Within r²SCAN+rVV10 on rescaled PBEsol geometries, the (2 2 -1) surface of NiAl (Pm-3m) (unreconstructed, vicinal to (110), second lowest-energy edge termination in PBEsol at midway chemical potentials, whose least coordinated atom is Ni with 7 neighbours, with 0.5 fewer Al atoms per period than the crystal and its terraces would have) (remark: not checked against measurements) is found to have a workfunction of 4.74 eV.

Within rev-vdW-DF2, the (110) surface of CoSi (P213) (outer planes as cut: Si/CoSi/Co/Co at depths of 0.0/0.6/1.2/1.5 Å) (remark: not checked against measurements) is found to have a workfunction of 5.14 eV. Measurements on CoSi (P213) find a work function of 4.87 eV (polycrystal).

Mo5Si3 (1 0 1) (#140) (outer planes as cut: Mo/Si/Mo/MoSi at depths of 0.0/0.4/0.6/0.8 Å, axes: 9.7 × 9.7 × 4.9 Å) was studied in r²SCAN+rVV10//rev-vdW-DF2 (remark: not checked against measurements), where its workfunction equals 4.52 eV.

Rh2Si (0 0 1) (#62) (outer planes as cut: Si/Rh/Rh/Si at depths of 0.0/0.7/1.5/2.1 Å, axes: 5.5 × 3.9 × 7.4 Å) was studied in optB88-vdW//rev-vdW-DF2 (remark: not checked against measurements), where its workfunction equals 4.99 eV.

Within r²SCAN+rVV10, bare C54-TiSi2(001) (in the lower form that is left once adsorbed atomic Br is removed) (remark: the clean slab may have lower forms; the thin slab distorts; the surface is metastable, as it has a lower form) is found to have a workfunction of 4.21 eV.

The (5 5 -1) facet of Cu (#225) (non-reconstructed, misoriented from the (110) plane) was studied in PBEsol (remark: not checked against measurements), where its workfunction equals 4.52 eV.

Within RPBE, W(110) with a top layer of composition W0.75Mg0.25 (remark: the added element's arrangement is assumed) is found to have a workfunction of 4.29 eV.

Ta(110) with a top layer of composition Ta0.75Ni0.25 was studied in PBEsol (remark: the added element's arrangement is assumed), where its workfunction equals 4.45 eV.